{"compound": "CaH2O2-II", "system": "neutral missing O atom (4-fold site), 40-atom simulation cell, with respect to the elemental phases", "method": "GGA-PBEsol", "defect formation enthalpy ΔHf [eV]": 4.01}
{"compound": "Ta5Ga2Si", "space_group": "Fmmm", "system": "neutral missing Si atom, 32-atom simulation cell, with respect to the elemental phases", "method": "PET-OMAD-S (machine-learned potential)", "defect formation enthalpy ΔHf [eV]": 4.68}